Simulation summary

Task: estimate the HSE06 on r2SCAN geometries result for an O atom (bonded to 1 In and 2 Ga; 3.25 Å from the defect) at an O vacancy with one H 2.1 Å away (charge -1; as H on metal; the missing O was bonded to 2 In and 1 Ga; the metals nearest to the vacant site are Ga at 1.5 Å, In at 1.7 Å, In at 2.3 Å, Ga at 3.8 Å and In at 3.9 Å) in amorphous mixed oxide of indium, gallium and zinc in the atomic proportions 2:1:1 (remark: such values missed their lab check; a learned potential made the glass; metals trap two of the electrons, and in HSE06 such forms are almost never as stable as charge +1).
Answer: quadrupole coupling C_Q of ¹⁷O 5.12 MHz

Q: What does LAK on r2SCAN geometries give for an O atom (bonded to 1 In and 3 Zn; 2.76 Å from the defect) at an O vacancy holding two H (charge 0; as two H on metals; the missing O was bonded to 2 In and 2 Zn; nearest metals Zn at 1.9 Å, In at 2.4 Å, Zn at 2.6 Å, In at 2.8 Å and Zn at 3.0 Å) in non-crystalline In-Zn oxide of metal composition In:Zn = 1:2 (remark: such values missed their lab check; a learned potential made the glass)?
A: The quadrupole coupling C_Q of ¹⁷O is -1.92 MHz.